Calculated properties

According to scalar-relativistic r²SCAN, the lutetium–rhenium neutral-atom pair in isolation (lab energies for Re on stationary Lu, classical scattering off the repulsive wall of the lowest electronic state found) (remark: not checked against measurements) has a nuclear stopping cross section (at 206 eV) of 508 eV Å², a nuclear stopping cross section (at 619 eV) of 1050 eV Å², a nuclear stopping cross section (at 2064 eV) of 2150 eV Å² and a nuclear stopping cross section (at 6193 eV) of 3850 eV Å².